DFT results

According to HSE, InSbTe$_4$ (C2/m, No. 12) (remark: doubtful: it includes the strain energy of another functional's geometry) has a heat of formation of -0.1 eV/atom. At the vdW-DF3-opt2 level, ZrTi3Ge2 (I4mm) shows a heat of formation of -0.7 eV/atom. According to HSE, AgCaAsS4 (I-4) has a calculated minimum direct band gap of 3.012 eV. According to GGA-PBEsol, Cu$_3$Ru (P$\bar{6}$m2, No. 187) has a heat of formation of 0.2 eV/atom. According to MS-B86bl, GaTi$_3$C$_2$ MAX phase has a D(E) averaged from about 0.4 eV below to about 0.4 eV above E$_F$ of 0.284 states/eV per atom. At the r2SCAN+rVV10 level, ZrHf$_3$Se$_8$ (P$\bar{3}$m1, No. 164) (1 GPa) (remark: without LO-TO splitting) shows a highest Γ-point phonon frequency of 270 cm-1. At the SevenNet-0 (machine-learned potential) level, Cu$_2$MgSiS$_2$Se$_2$ (Fmm2, No. 42) shows a Voigt–Reuss–Hill shear modulus of 20.11 GPa, a Young's modulus (Voigt–Reuss–Hill average) of 54.65 GPa, an isotropic Poisson ratio (VRH) of 0.359, a longitudinal acoustic velocity (polycrystalline average) of 4.758 km/s, a v$_t$ (polycrystal) of 2.232 km/s and a Θ$_D$ (elastic) of 272.6 K. At the r²SCAN level, ZnAgSbO$_4$ (I$\bar{4}$, No. 82) shows a lowest ω$_{opt}$(Γ) (< 0 if imaginary) of 53.65 cm-1.